Computed values

Task: estimate the r²SCAN result for an O vacancy near the interface of a-Al2O3 on In2O3(001) in the bixbyite (Ia-3) structure (mixed Al/In coordination (2 Al, 2 In), 0.0 Å inside a-Al2O3 from interface 2) (remark: one site in one model; one charge is only metastable; the defect moves or rebonds away from this site; includes a wider rearrangement of the stack; not converged with the cell's size; a lower structure may be missing; the same calculation in HSE06 missed its lab check).
Answer: +2/0 ionization level above the VBM of bixbyite In2O3 1.90 eV